According to rev-vdW-DF2//r2SCAN+rVV10, the reaction O-H* + Hf(NEtMe)4 → O-Hf(NEtMe)3* + HNEtMe (Hf(NEtMe)4 = tetrakis(ethylmethylamido)hafnium) at a full inhibitor layer of (dimethylamino)trimethylsilane (bound by SiMe3(NMe2) + H* → SiC3H9* + C2H7N; 2.5 per nm²), less one molecule per cell, on amorphous HfO2 with 6.7 OH per 100 Å² of surface (in-plane cell area 1.19 nm²) (remark: not checked against measurements; one patch of a glass that a learned potential made; the top may be a constrained point on the way into the layer) has a transition-state energy relative to the separated reactants of -0.18 eV.